First-principles data

At the r²SCAN on r²SCAN+rVV10 geometries level, an F atom (bonded to C, and to Hf of the surface) of intact adsorbed hexafluorobutadiene on pristine monoclinic HfO2(-111) (coverage 0.76 per nm²) (remark: at best metastable, as a reacted form is lower) shows a F Bader charge (ground state) of -0.67 e, a Bader charge of F with the core hole (hole charge included) of 0.02 e and a gain in QTAIM electron population of the adsorbate due to the core hole (exaggerates the charge transfer) of 0.20.